Q: What does PBEsol on r2SCAN+rVV10 geometries give for an unsupported (100) thin film of brookite-phase TiO$_2$ with 6 cation layers (Miller indices referred to a 9.2 × 5.4 × 5.1 Å cell, 1 H$_2$O adsorbed per 28 Å² surface cell on each side) (remark: not checked against measurements; these methods wrongly put other TiO2 phases below rutile)?
A: The energy relative to bulk rutile (P42/mnm) and isolated H$_2$O at 0 K is 34.7 meV per cation and the excess energy of the underlying bulk polymorph over bulk rutile (P42/mnm) is -41.9 meV per cation.

Task: estimate the r2SCAN (VASP) result for Y_In at the ISF on the (111) plane in cubic InAs (F-43m) (charge state 0, relative to its bulk site) (remark: not checked against measurements).
Answer: E$_{site}$ at d = 0.4 Å from the fault center (cation-face side, hexagonal layer) -0.109 eV, site energy at 3.1 Å from the fault center toward the anion face (hexagonal stacking) -0.063 eV, site energy at 4.0 Å from the fault center toward the cation face (cubic stacking) -0.056 eV and site energy at 11.1 Å from the fault center toward the cation face (cubic stacking) -0.001 eV

Q: What does transition-state theory with Eckart tunneling on ωB97M-V//ωB97X-D3(BJ) give for the gas-phase reaction HfCpCl3 + SiH3OH → Hf(OSiH3)Cl3 + CpH (second reactant: a molecular model of a lone silanol, in its smallest model; surface modeled: silica) (remark: not checked against measurements)?
A: The base-10 logarithm of the high-pressure-limit probability of reaction per collision at 100 °C is -15.2, the base-10 logarithm of the high-pressure-limit probability of reaction per collision at 200 °C is -13.3, the base-10 logarithm of the high-pressure-limit probability of reaction per collision at 300 °C is -12.1 and the base-10 logarithm of the high-pressure-limit probability of reaction per collision at 400 °C is -11.1.

Task: estimate the rev-vdW-DF2 on r2SCAN+rVV10 geometries result for an isolated HCl molecule on defect-free, free-standing hexagonal bilayer SiO$_2$ (remark: r2SCAN+rVV10 missed its lab check on the few such cases measured; partly strain, at r2SCAN+rVV10's lattice constant).
Answer: potential energy at the permeation saddle point relative to infinite gas–sheet separation 1.40 eV, translocation barrier measured from the physisorption minimum 1.58 eV and energy barrier from the in-pore well to the highest point of the permeation path 1.32 eV